Calculations on Ca6SSe5 in C2/m with DFT (LDA) yield an enthalpy of formation of -2.16 eV/atom. With DFT-PBEsol, we obtain for TiSi2C3 in P3m1 an enthalpy of formation of -0.17 eV/atom. With optB88-vdW, we obtain for Heusler HfCu2Al in Fm-3m an enthalpy of formation of -0.35 eV/atom. With DFT-PBEsol, we obtain for BaMgN12 in F222 an enthalpy of formation of -0.09 eV/atom. Calculations on Al4TiGeO10 in Amm2 with MACE-MPA-0 (machine-learned potential) yield an enthalpy of formation of -2.91 eV/atom. Calculations on Hf2VS3Se3 in P3m1 with vdW-DF-C09 (remark: doubtful: it includes the strain energy of another functional's geometry) yield an enthalpy of formation of -1.34 eV/atom. Calculations on Li2NaInCl6 in R3 with DFT-PBEsol yield an enthalpy of formation of -1.59 eV/atom. Calculations on Sn2Pt2S2Te5Se in Cm with DFT-r2SCAN (remark: doubtful: it relaxed to a cell whose proportions differ from the given one's by over 8%) yield an enthalpy of formation of -0.29 eV/atom.